Simulation summary

With RPBE on r2SCAN+rVV10 geometries, we obtain for a short-circuited W(110)/Hf$_{0.5}$Zr$_{0.5}$O$_{2}$(001)/W(110) capacitor with a polar Pca2_1 film (8 cation planes thick, ordered alloy, bcc W strained to fit the film, abrupt single-domain model, polarization counted from cubic fluorite, with 1/2 O removed and 1/2 N added for each outermost cation at its top interface) (remark: not checked against measurements) a change in mean electron barrier of both interfaces on polarization reversal (P$_{up}$ − P$_{down}$) of -0.39 eV and a [E(P↑) − E(P↓)]/A of 0.09 J m⁻².